{"compound": "Mg3BeTe4", "space_group": "No. 215", "method": "TM", "mean atomic volume [Å^3/atom]": 30.1}
{"compound": "Au2ZnSiS4", "space_group": "No. 82", "method": "HSE06", "mean atomic volume [Å^3/atom]": 20.6}
{"compound": "BiVO4", "space_group": "No. 88", "system": "in the InVO4 lattice", "method": "AM05+U", "calculated band-gap energy [eV]": 1.58}
{"compound": "Cs3RbCu2P2", "space_group": "Pm", "system": "-3.6% biaxial strain in the (100) plane", "method": "DD-RSH-CAM", "calculated Eg (direct) [eV]": 2.160}